Calculated properties

According to HSE06 hybrid DFT, FeSi (space group Pm-3m) (+3% biaxial strain in the (001) plane) has a density of electronic states g(E) within roughly 0.2 eV on either side of the Fermi level of 0.051 states/eV per atom, a strain energy of 34.34 meV/atom and a mean biaxial stress (tension positive) of 17.30 GPa.
According to r²SCAN+SOC, GeSn3V4 (space group #215) (remark: not the ground state) has a density of electronic states g(E) within roughly 0.2 eV on either side of the Fermi level of 1.960 states/eV per atom, a maximum spin magnetic moment on a single atom of 2.520 μ_B and a magnitude of the largest atomic orbital magnetic moment of 0.094 μ_B.
At the r2SCAN meta-GGA level, Al7Ru2 (space group #162) (remark: doubtful) shows a density of electronic states g(E) within roughly 0.2 eV on either side of the Fermi level of 0.515 states/eV per atom.
At the MS-PBEl level, CuAl5 (space group P2/m) shows a density of electronic states g(E) within roughly 0.2 eV on either side of the Fermi level of 0.369 states/eV per atom.
According to TPSS, LaYAgCu (space group P4mm) has a density of electronic states g(E) within roughly 0.2 eV on either side of the Fermi level of 0.935 states/eV per atom and a mean Fermi velocity ⟨vF⟩ of 3.640 10⁵ m/s.
At the r2SCAN meta-GGA level, AlNiSc (space group #194) shows a density of electronic states g(E) within roughly 0.2 eV on either side of the Fermi level of 0.499 states/eV per atom, an isotropically averaged Drude plasma energy of 4.668 eV, a basal-plane Drude plasma energy ħω_p of 4.104 eV, a bare c-axis plasma frequency ωp,c of 5.629 eV, a direction-averaged ρλ of 11.88 10⁻¹⁶ Ω m² and a (ρλ)_ab of 15.45 10⁻¹⁶ Ω m².
According to rSCAN, CdCuTiZn (space group #47) has a density of electronic states g(E) within roughly 0.2 eV on either side of the Fermi level of 0.703 states/eV per atom.
According to LDA+SOC, Al2LaRu2 (space group #139) (on the lattice of LaRu2Ga2) has a density of electronic states g(E) within roughly 0.2 eV on either side of the Fermi level of 0.596 states/eV per atom.
At the r²SCAN+rVV10 level, CoS (space group F-43m) shows a density of electronic states g(E) within roughly 0.2 eV on either side of the Fermi level of 1.076 states/eV per atom and a mean Fermi velocity ⟨vF⟩ of 4.561 10⁵ m/s.
At the r2SCAN meta-GGA level, Heusler MnCo2Sb (space group Fm-3m) shows a density of electronic states g(E) within roughly 0.2 eV on either side of the Fermi level of 0.195 states/eV per atom, a mean Fermi velocity ⟨vF⟩ of 8.206 10⁵ m/s, a spin polarization near the Fermi level of 99.80 % and a maximum spin magnetic moment on a single atom of 3.667 μ_B.
At the rSCAN level, CdCs2F6Na (space group #225) (+3.6% biaxial strain in the (001) plane, other dimensions held) shows a density of electronic states g(E) within roughly 0.2 eV on either side of the Fermi level of 0.894 states/eV per atom.
According to AM05, V4W (space group #166) has a density of electronic states g(E) within roughly 0.2 eV on either side of the Fermi level of 1.423 states/eV per atom.
At the r2SCAN meta-GGA level, Au3Cd2Si (space group #166) (on the lattice of Cd2Ni3Si) shows a density of electronic states g(E) within roughly 0.2 eV on either side of the Fermi level of 0.166 states/eV per atom.
According to vdW-DF-cx, TiV2S4Se2 (space group P-3m1) has a density of electronic states g(E) within roughly 0.2 eV on either side of the Fermi level of 0.400 states/eV per atom, a spin polarization near the Fermi level of 17.97 % and a maximum spin magnetic moment on a single atom of 0.984 μ_B.
At the DFT (PBEsol) level, Co4ZrTaSi4 (space group Cmmm) (-0.8% biaxial strain in the (001) plane) shows a density of electronic states g(E) within roughly 0.2 eV on either side of the Fermi level of 0.464 states/eV per atom, a strain energy of 2.415 meV/atom and a mean biaxial stress (tension positive) of -3.827 GPa.
At the rVV10 level, HfNbS6Sn (space group #146) shows a density of electronic states g(E) within roughly 0.2 eV on either side of the Fermi level of 0.251 states/eV per atom.
According to r2SCAN meta-GGA, Al4CuIr2Pt (space group #21) has a density of electronic states g(E) within roughly 0.2 eV on either side of the Fermi level of 0.297 states/eV per atom.
At the HISS level, AlN2RuTi4 (space group #187) shows a density of electronic states g(E) within roughly 0.2 eV on either side of the Fermi level of 0.448 states/eV per atom.
At the AM05 level, Al3Cu2 (space group #139) (at 4 GPa) shows a density of electronic states g(E) within roughly 0.2 eV on either side of the Fermi level of 0.338 states/eV per atom.
At the LDA (VWN) level, AuGaNi2 (space group #225) shows a density of electronic states g(E) within roughly 0.2 eV on either side of the Fermi level of 0.576 states/eV per atom and a mean Fermi velocity ⟨vF⟩ of 5.487 10⁵ m/s.
According to HISS, CuMgRhZn (space group #47) has a density of electronic states g(E) within roughly 0.2 eV on either side of the Fermi level of 0.212 states/eV per atom and a mean Fermi velocity ⟨vF⟩ of 8.026 10⁵ m/s.
According to WC, MgMoZn2 (space group #123) (on the lattice of MoAgZn2) has a density of electronic states g(E) within roughly 0.2 eV on either side of the Fermi level of 0.465 states/eV per atom and a mean Fermi velocity ⟨vF⟩ of 5.744 10⁵ m/s.
According to WC, SiSnSrZn2 (space group #107) (on the lattice of SrZn2GaSi) has a density of electronic states g(E) within roughly 0.2 eV on either side of the Fermi level of 0.285 states/eV per atom.
According to r2SCAN meta-GGA, CuPtTi (space group #194) has a density of electronic states g(E) within roughly 0.2 eV on either side of the Fermi level of 0.714 states/eV per atom, an isotropically averaged Drude plasma energy of 5.052 eV, a basal-plane Drude plasma energy ħω_p of 4.151 eV, a bare c-axis plasma frequency ωp,c of 6.489 eV, a direction-averaged ρλ of 9.589 10⁻¹⁶ Ω m² and a (ρλ)_ab of 13.17 10⁻¹⁶ Ω m².
According to r²SCAN+D3(BJ)-ATM+SOC, AsNb2P3Ta2 (space group #25) has a density of electronic states g(E) within roughly 0.2 eV on either side of the Fermi level of 0.099 states/eV per atom.
According to r²SCAN+rVV10, GeNbTi (space group #139) has a density of electronic states g(E) within roughly 0.2 eV on either side of the Fermi level of 0.578 states/eV per atom.
At the BEEF-vdW level, PtPd3 (space group Pmm2) shows a density of electronic states g(E) within roughly 0.2 eV on either side of the Fermi level of 2.373 states/eV per atom and a mean Fermi velocity ⟨vF⟩ of 1.999 10⁵ m/s.
At the HSE06 hybrid DFT level, PdMn7 (space group Fm-3m) shows a density of electronic states g(E) within roughly 0.2 eV on either side of the Fermi level of 0.608 states/eV per atom, a spin polarization near the Fermi level of -57.36 % and a maximum spin magnetic moment on a single atom of 4.333 μ_B.
At the vdW-DF3-opt1 level, GeSi4Sn3 (space group #25) shows a density of electronic states g(E) within roughly 0.2 eV on either side of the Fermi level of 0.037 states/eV per atom.
According to BLYP, TaAu (space group P4/nmm) (remark: doubtful: it relaxed to a cell whose proportions differ from the given one's by over 8%) has a density of electronic states g(E) within roughly 0.2 eV on either side of the Fermi level of 0.734 states/eV per atom and a mean Fermi velocity ⟨vF⟩ of 4.597 10⁵ m/s.
At the revTPSS level, PdPtW (space group #63) shows a density of electronic states g(E) within roughly 0.2 eV on either side of the Fermi level of 0.632 states/eV per atom.
At the DFT (PBEsol) level, rock-salt AlAs (space group #225) shows a density of electronic states g(E) within roughly 0.2 eV on either side of the Fermi level of 0.404 states/eV per atom, a mean Fermi velocity ⟨vF⟩ of 7.612 10⁵ m/s and an energy relative to zinc blende of 206.2 meV/atom.